| Compound | System | Method | Remark | Nuclear quadrupole coupling constant C_Q of ¹⁷O [MHz] |
|---|---|---|---|---|
| non-crystalline InGaZnO$_{4}$ formed by cooling at 270 kelvin per picosecond | O atom (bonded to 2 Ga and 2 Zn at 1.88 to 2.43 Å), defect-free, quenched sample 4 | r2SCAN with semicore states | such values missed their lab check; a learned potential made the glass | 4.58 |